Computed values

Compound & Symmetry & System & Theory & HSE06 conduction band offset relative to silicon [eV] & Hole barrier Φh from Si at the HSE06 level [eV] & min(CBO, VBO) vs. Si (HSE06) [eV] \\
\hline
Nb5V7O30 & P2 & (010) surface, against: Si & band alignment (HSE06, as a correction to r²SCAN+rVV10) & -2.38 & 4.19 & -2.38 \\
tetragonal As₅BiO₃₀Ta₆ (001) surface & P4̄, no. 81 & against: Si & band alignment (HSE06, as a correction to r²SCAN+rVV10) & -3.32 & 5.25 & -3.32 \\